1. tetragonal Ag<sub>3</sub>CuAl<sub>3</sub> (I4mm), Co<sub>Ag</sub> (next to 4 Ag, 5 Al and 4 Cu), substituted fraction x = 1/15: r²SCAN substitutional energy -0.17 eV
2. cubic Cu<sub>3</sub>N, substitutional vanadium impurity at the Cu site, substituted fraction x = 1/24: optB86b-vdW (remark: doubtful: it includes the strain energy of another functional's geometry) substitutional energy 0.42 eV
3. beta-MoGe<sub>2</sub> (I4/mmm), Ni<sub>Ge</sub>, substituted fraction x = 1/18: r2SCAN+rVV10 substitutional energy 1.25 eV
4. K2MgH4Cr2O10 (P-1), W substituting for Cr, 1 in 6: AM05 (remark: doubtful: it includes the strain energy of another functional's geometry) substitutional energy -1.20 eV
5. monoclinic Cr<sub>3</sub>Ga<sub>4</sub> (C2/m), Sb<sub>Cr</sub> (next to 5 Cr and 7 Ga), substituted fraction x = 1/18: PET-OMat-S (machine-learned potential) substitutional energy 1.75 eV
6. KNa2CrO4 (I-42m), Rb substituting for K, 1 in 4: PBEsol substitutional energy 0.05 eV
7. cubic MnCo<sub>2</sub>Al (Fm-3m), As<sub>Al</sub>, substituted fraction x = 1/8: r2SCAN+rVV10 (remark: doubtful: it includes the strain energy of another functional's geometry) substitutional energy -0.13 eV
8. trigonal ZrPt<sub>3</sub>Se<sub>5</sub>Te<sub>3</sub> (P3m1), Br<sub>Se</sub> (site 5 of 5), substituted fraction x = 1/15: TM (remark: doubtful: it includes the strain energy of another functional's geometry) substitutional energy -0.24 eV
9. cubic Y<sub>4</sub>RhAl (F-43m), Tl<sub>Al</sub>, substituted fraction x = 1/4: optB88-vdW (remark: doubtful: it includes the strain energy of another functional's geometry) substitutional energy 0.18 eV
10. VMo2CrN4 (P-6m2), Nb substituting for Mo, 1 in 8: PBEsol substitutional energy -1.04 eV
11. α-SnO, Y<sub>Sn</sub>, substituted fraction x = 1/16: r2SCAN+D3(BJ) substitutional energy -3.47 eV
12. C15 TaV2 (Fd-3m), Zn substituting for V, 1 in 16: r²SCAN substitutional energy -0.12 eV
13. tetragonal Sr<sub>5</sub>Ge<sub>3</sub> (I4/mcm), In<sub>Ge</sub> (8-fold site), substituted fraction x = 1/12: HSE06 (remark: doubtful: it includes the strain energy of another functional's geometry) substitutional energy 0.60 eV
14. trigonal Mo<sub>2</sub>CrS<sub>2</sub>Se<sub>4</sub> (P3m1), As<sub>Se</sub> (site 2 of 4), substituted fraction x = 1/16: r2SCAN+rVV10 (remark: doubtful) substitutional energy 0.68 eV
15. rhombohedral TiTa<sub>3</sub>O<sub>6</sub> (R-3), Cl<sub>O</sub> (4-fold site), substituted fraction x = 1/24: r²SCAN substitutional energy 3.96 eV
16. cubic MgZrPtAg (F-43m), Ti<sub>Zr</sub>, substituted fraction x = 1/8: PBEsol substitutional energy 0.41 eV